Calculated properties

Compound & Space group & System & Method & Result & expt. \\
\hline
Co$_2$Al$_2$Si & P$\bar{3}$m1 & - & HSE06 & cell volume per atom 12 Å³/atom & - \\
NaAlSiO$_4$ & I$\bar{4}$ & on the lattice of AgAlSiO4 & PBEsol & B$_0$ 60 GPa & NaAlSiO4 (calcium ferrite type, Pnma): bulk modulus 220 GPa (K' = 4.1, compression to 40 GPa) \\
FrNa$_2$LiCu$_2$P$_2$ & C2/m & at 3 GPa & PBEsol & cell volume per atom 20 Å³/atom & - \\
Ta2Mo3 & C2/m & - & r2SCAN & mean Ta-site bond distance (CN = 14) 2.975 Å & - \\